Simulation summary

Cu2HgSiSeS3 (space group Cm, monoclinic); DD-r²SCANH with spin-orbit coupling; computed E_gap 1.29 eV
Mg11BeB18O39 (space group P3m1); HSE06; computed E_gap 6.81 eV
zinc-blende ZnPo; HSE06 (remark: without spin-orbit coupling); computed E_gap 0.54 eV
Zn5S3F4 (space group C222_1, orthorhombic); an optimally tuned hybrid with spin-orbit coupling; computed E_gap 4.62 eV